DFT results

At the the study of adsorption in HSE06+D4 (starting from r2SCAN's structures) level, the (011) surface of MgCrO4 [Cmcm] shows a ΔE_ads of H (HSE06-D4) of -1.03 eV.

According to vdW-DF-cx, Bi2Sn2Se5 [P-3m1, #164] has an average volume per atom of 27.6 Å^3/atom.

At the r2SCANh level, cubic perovskite SrTiO3 shows a magnetization M of 0.00 μB per atom.

At the r2SCANh level, Lu7TiTa8O32 [C2] shows an average volume per atom of 12.0 Å^3/atom.